Relaxed structures from a DFT study of a free-standing (101) film of 12 cation layers cut from polar orthorhombic (Pca21) ZrO2; polar axis c, with 1 × (F⁻ added on the positive face and O replaced by F on the negative face) per 37 Å² cell

They can include metastable forms, forms that only their symmetry keeps from distorting, and reference structures, such as a clean host or a free molecule. Many lattices were held, and may come from another functional. Learned potentials proposed many of the starting structures, and made any amorphous part.

A film (2 F, 47 O and 24 Zr atoms), relaxed in r2SCAN+rVV10:
73
Lattice="5.0622 0 0 0 7.3253 0 0 0 37.7" pbc="T T F"
F 0.761 0.31 6.981
O 4.607 3.007 8.615
O 2.488 5.698 8.73
Zr 1.376 0.127 8.784
O 2.153 2.104 8.835
Zr 1.147 4.005 9.062
O 0.08 5.87 9.242
Zr 3.703 2.183 10.21
O 0.287 0.956 10.451
Zr 3.669 5.666 10.546
O 2.722 0.191 10.551
O 2.497 3.935 10.627
O 5.021 3.883 11.01
Zr 1.34 0.315 12.191
O 2.759 2.064 12.292
O 4.716 6.478 12.317
O 2.315 5.647 12.419
Zr 1.406 3.706 12.492
O 0.342 1.99 13.137
Zr 3.708 5.76 14.034
O 2.319 0.202 14.119
O 0.336 4.602 14.145
O 2.736 3.733 14.247
Zr 3.698 1.832 14.257
O 4.704 0.087 15
Zr 1.341 3.849 15.881
O 2.719 5.632 15.94
O 4.706 2.734 15.984
O 2.331 1.839 16.064
Zr 1.354 7.277 16.098
O 0.351 5.515 16.84
Zr 3.708 1.951 17.699
O 0.355 0.846 17.813
O 2.331 3.734 17.769
Zr 3.701 5.378 17.926
O 2.724 7.265 17.895
O 4.699 3.617 18.673
Zr 1.348 0.053 19.532
O 2.722 1.84 19.596
O 4.697 6.276 19.642
O 2.328 5.364 19.725
Zr 1.346 3.478 19.76
O 0.355 1.714 20.502
Zr 3.706 5.48 21.358
O 2.336 7.268 21.422
O 0.349 4.369 21.467
Zr 3.706 1.576 21.583
O 2.728 3.466 21.568
O 4.709 7.138 22.329
Zr 1.349 3.572 23.195
O 4.715 2.433 23.298
O 2.717 5.401 23.255
O 2.329 1.557 23.391
Zr 1.334 7.017 23.431
O 0.343 5.232 24.136
Zr 3.694 1.697 25.019
O 2.362 3.503 25.031
O 0.359 0.527 25.178
Zr 3.713 5.104 25.207
O 2.775 7.021 25.268
O 4.698 3.309 25.926
O 2.626 1.711 26.919
Zr 1.413 7.161 26.898
O 2.272 5.118 26.988
O 4.807 5.833 27.036
Zr 1.204 3.247 27.202
O 0.311 1.293 27.861
Zr 3.56 5.184 28.531
O 4.934 3.682 28.729
O 2.797 7.099 28.71
Zr 3.709 1.796 28.878
O 2.471 3.448 28.943
F 4.069 1.384 30.719
